Simulation summary

Task: estimate the HSE06 result for interstitial Co in alpha-Al2O3 in R-3c (charge +1, spin 1, about S6 symmetry).
Answer: total spin-up minus spin-down population of the Al atoms -0.03 electrons, total spin-up minus spin-down population of the Co atoms 1.84 electrons and total spin-up minus spin-down population of the O atoms 0.18 electrons